Simulation summary

Q: What does PBEsol give for Ti3Hf2C2N3 (space group Imm2, No. 44)?
A: The N(E) within ~0.4 eV of EF is 0.338 states/eV per atom.

Task: estimate the r2SCAN result for Ga4Al4N5As3 (space group Cm, No. 8).
Answer: N(E) within ~0.4 eV of EF 0.054 states/eV per atom

Q: What does LDA give for substitutional C on the N site in Al2NAs (space group P3m1, No. 156) (1 of 9 replaced)?
A: The N(E) within ~0.4 eV of EF is 0.118 states/eV per atom.

Task: estimate the PBEsol result for the Au-Cu-Zn compound AuCu3Zn4 (space group P4/mmm, No. 123).
Answer: N(E) within ~0.4 eV of EF 0.252 states/eV per atom

Task: estimate the LDA result for TiNiSi-type MnNiGe.
Answer: N(E) within ~0.4 eV of EF 0.501 states/eV per atom, spin polarization ratio near the Fermi energy -31.90 % and largest atomic spin magnetic moment 3.344 μB

Task: estimate the optPBE-vdW result for yttrium iridium silicide (Y2Ir3Si5) (space group C2/c, No. 15).
Answer: N(E) within ~0.4 eV of EF 0.366 states/eV per atom

Task: estimate the HSE12s result for yttrium ruthenium zinc carbide (YRu2Zn2C) (space group P4/mmm, No. 123).
Answer: N(E) within ~0.4 eV of EF 0.347 states/eV per atom, Voigt–Reuss–Hill shear modulus 94.31 GPa, E_Hill 238.8 GPa, elastic stiffness constant C11 385.9 GPa, elastic stiffness constant C12 102.6 GPa and elastic stiffness constant C13 88.23 GPa

Task: estimate the PBEsol result for substitutional Al on the Ni site (site 1 of 4) in Fe-Pt-Ni compound Fe2PtNi2 (space group P4mm, No. 99) (doped with 12.5% aluminum).
Answer: N(E) within ~0.4 eV of EF 1.008 states/eV per atom, spin polarization ratio near the Fermi energy -36.82 %, net μ_spin per cell 25.45 μB and largest atomic spin magnetic moment 2.668 μB

Q: What does r2SCAN give for a neutral S-site vacancy (site 1 of 4) in kingstonite (Rh3S4) (42-atom supercell)?
A: The N(E) within ~0.4 eV of EF is 0.283 states/eV per atom.

Task: estimate the PBEsol result for a neutral Ga-on-In antisite defect (2-fold site) in In2Ga6N7Sb (space group Pm, No. 6) (32-atom supercell).
Answer: N(E) within ~0.4 eV of EF 0.107 states/eV per atom

Q: What does MS-PBEl give for P substituting for O in NaPt3O4 (space group Pm-3n) (1 in 16)?
A: The N(E) within ~0.4 eV of EF is 0.240 states/eV per atom.

Q: What does HSE06 give for a neutral vanadium-on-Al antisite defect (site 2 of 2) in vanadium aluminum germanide (V12Al3Ge) (space group Pmmm, No. 47) (32-atom supercell)?
A: The N(E) within ~0.4 eV of EF is 0.889 states/eV per atom.